Compound  Space group  System  Method  Remark  Result
Co₃₅Mo₆₅ (amorphous)  -  melt-quenched, begun with parallel moments, atoms at rest  LDA + Kubo-Greenwood on PBEsol geometries  the same calculation in PBEsol missed its lab check on glasses; a learned potential made the glass  residual resistivity for spin along the initial magnetization, that channel alone 200 μΩ·cm; residual resistivity of one spin channel alone, spin antiparallel to the starting moments 200 μΩ·cm
tetragonal titanium trialuminide  I4/mmm, no. 139  antisite mixing between the sublattices, D022 structure, long-range order parameter 0.50, where 1 is ordered and 0 random, begun with parallel moments, atoms at rest, averaged over directions  LDA + Kubo-Greenwood on PBEsol geometries  not checked against measurements; a cell changed shape, which a film might not allow; relaxed without spin  spin-resolved residual resistivity for spin aligned with the starting magnetization 290 μΩ·cm; residual electrical resistivity of the down-spin subband alone (initial moments taken as spin up) 290 μΩ·cm
cubic cobalt disilicide  Fm3̄m, no. 225  Co randomly substituted for Si, 5.8 per 100 lattice sites, or 9% of the Si sites, begun with parallel moments, atoms at rest, averaged over directions  LDA + Kubo-Greenwood on PBEsol geometries  -  spin-resolved residual resistivity for spin aligned with the starting magnetization 220 μΩ·cm; residual electrical resistivity of the down-spin subband alone (initial moments taken as spin up) 280 μΩ·cm
Ni₆₀Al₁₅C₂₅ (amorphous)  -  melt-quenched, begun with parallel moments, atoms at rest  PBEsol + Kubo-Greenwood  this method missed its lab check on glasses; some light atoms bonded to each other; a learned potential made the glass  residual resistivity for spin along the initial magnetization, that channel alone 380 μΩ·cm; residual resistivity of one spin channel alone, spin antiparallel to the starting moments 380 μΩ·cm